Simulation summary

Within DFT-PBEsol, RuPd₃ (space group No. 221) is found to have an enthalpy of mixing ΔH_mix with respect to pure Fm3̄m palladium and Fm3̄m ruthenium of 179.3 meV/atom, a Voigt-Reuss-Hill Poisson ratio ν_VRH of 0.317, a polycrystalline longitudinal sound velocity of 5.505 km/s, a transverse wave speed cT in a polycrystalline solid of 2.851 km/s and a Debye temperature ΘD from the average sound velocity of 391.7 K.